At the MS1 level, triclinic InAl4AsPSb3 (P1) shows a volume of 27 Å³/atom.
At the DFT-PBEsol level, tetragonal ordered CdSe0.2Te0.8 (I-4m2) shows a min. optical phonon freq. at Γ (imag. as negative) of 29.24 cm^-1.
At the DFT-r2SCAN level, rhombohedral CuMn2NbO6 (R3) shows a magnetization M of 0.2 Bohr magnetons per atom.
According to MACE-MPA-0 (machine-learned potential), Ca4ZnO5 (I4) has a volume of 13 Å³/atom.
According to optB86b-vdW, tetragonal Fe3CoMnNi (P4mm) (+1.6% (001) biaxial strain, out-of-plane dimension fixed) has an electronic density of states near the Fermi level (within about 0.2 eV) of 1.370 states/eV per atom, a spin polarization near the Fermi level of -23.67 % and a largest local spin magnetic moment μ_spin of 2.745 μ_B.
At the r2SCAN+rVV10 level, trigonal Sb2CuTe4 (P3m1) (constrained to the Sb2AgTe4 lattice) shows a computed band gap Eg of 0.0 eV.
At the DFT-HSE06 level, monoclinic Ge2TiTe4 (C2/m) shows a computed band gap Eg of 0.0 eV.
According to DFT-HSE06, Hf2Al (I4/mmm) has a bulk modulus of 118 GPa.